Simulation summary

orthorhombic Ga2Au2Sr [Fddd] was studied in DFT-PBEsol, where its density of states within about 0.2 eV of the Fermi energy equals 0.467 states/eV per atom. Within MS0, orthorhombic PbCdLi2O4 [Imma] (62% unlike-species pairs, Imma ordering) (remark: doubtful: it includes the strain energy of another functional's geometry) is found to have a total energy with respect to the P2/m-ordered phase of 94.40 meV atom⁻¹. Within DFT-r2SCAN, cubic Al [Pm-3n] is found to have a unit cell dimension a of 5.074 Å, a theoretical density of 2.744 g/cc, an avg. NN distance rNN of 2.612 Å and a d_min(Al–any atom) of 2.537 Å. When Al (fcc, Fm-3m) is measured, the density is 2.69 g/cm³ (293 K). Y3In4Al2 [C2/m] was studied in optPBE-vdW, where its density of states within about 0.2 eV of the Fermi energy equals 0.419 states/eV per atom.